r²SCAN+D3(BJ) gives AlB3N2P2 in P3m1, #156 ((0001) biaxial strain, ε = +2.4%) an electronic density of states near the Fermi level (within about 0.2 eV) of 0.173 states/eV per atom and a mean biaxial stress (tension positive) of 10.12 GPa.
PBE gives FeCoNi in Imm2 (+3% biaxial strain in the (001) plane) an electronic density of states near the Fermi level (within about 0.2 eV) of 1.234 states/eV per atom, a mean Fermi speed of 2.358 10⁵ m/s, a near-EF spin polarization of -74.37 %, a maximum spin magnetic moment on a single atom of 2.658 Bohr magnetons, a strain energy Es of 21.48 meV per atom and a mean biaxial stress (tension positive) of 9.946 GPa.
PBEsol predicts that Al6CoRu3 in P3m1, #156 has an electronic density of states near the Fermi level (within about 0.2 eV) of 0.504 states/eV per atom.
LDA predicts that Co2Fe in P-6m2, #187 (at 8 GPa) has an electronic density of states near the Fermi level (within about 0.2 eV) of 1.517 states/eV per atom, a near-EF spin polarization of 3.91 % and a maximum spin magnetic moment on a single atom of 1.373 Bohr magnetons.